With DFT-r2SCAN, we obtain for MnCr$_4$V$_5$ (space group P4/mmm) a permittivity at 633 nm (ε1) of 17 and a permittivity at 633 nm (ε2) of 23.